Computed values

GaAlAu (F4̄3m), m/n superlattice, m = 1, n = 1; PBE+D3(BJ); E_f -0.29 eV/atom
Mo₂CGe (P6̄m2); DFT-PBEsol; E_f -0.07 eV/atom
Ta₂HfC₃ (I4/mmm); DFT-PBEsol; E_f -0.80 eV/atom
alpha-MoB2 (P6/mmm); DFT-PBE; E_f -0.29 eV/atom [observed: formation enthalpy = -96.3 kJ/mol (hexagonal, 298 K)]
AlB2-type ZrB₂; PET-OMat-S (machine-learned potential); E_f -0.99 eV/atom [observed: formation enthalpy = -76 kcal/mol]
TaHf₂C₃ (P3̄m1); DFT-PBE; E_f -0.93 eV/atom
Li2MoO4 (Fd-3m); DFT (r2SCAN) (remark: doubtful: it includes the strain energy of another functional's geometry); E_f -2.31 eV/atom [observed: Li2MoO4 (R-3): formation enthalpy = -363.36 kcal/mol (298 K)]
Ti₂Ni (P3̄m1); RPBE; E_f -0.09 eV/atom [observed: Ti2Ni (Fd-3m): formation enthalpy = -83.68 kJ/mol (298 K)]
HfMoNbC (P6̄m2); SevenNet-0 (machine-learned potential); E_f -0.27 eV/atom
VTiNbN3 (I4mm); PW91 (remark: doubtful: it includes the strain energy of another functional's geometry); E_f -1.20 eV/atom
Ti2HfC3 (I4/mmm); DFT (r2SCAN) (remark: doubtful: it includes the strain energy of another functional's geometry); E_f -1.02 eV/atom
OsP₂ (Immm); PET-OMAD-S (machine-learned potential) (remark: doubtful); E_f -0.23 eV/atom [observed: OsP2 (Pnnm): formation enthalpy = -0.477 eV/atom (298 K)]
SnS (P4₂/mmc); DFT (r2SCAN); E_f -0.13 eV/atom [observed: SnS (Pnma): formation enthalpy = -100 kJ/mol (298 K)]
AlVN₂ (P4̄m2); MACE-MPA-0 (machine-learned potential); E_f -0.96 eV/atom
Al₃Ti (P4/mmm); MACE-MPA-0 (machine-learned potential); E_f -0.19 eV/atom [observed: Al3Ti (I4/mmm): formation enthalpy = -34 kcal/mol]
TlSbTe₂ (R3̄m); DFT-PBEsol; E_f -0.20 eV/atom